DFT results

crystal; symmetry; theory; remark; energy of mixing ΔE_mix (reference states: NiGe and PdGe, both in space group Pnma) [meV atom⁻¹]
NiPd3Ge4; Cc; r2SCAN+rVV10; doubtful: it includes the strain energy of another functional's geometry; 25.85
NiPdGe2; Pmn21; r2SCAN+rVV10; doubtful: it includes the strain energy of another functional's geometry; 46.00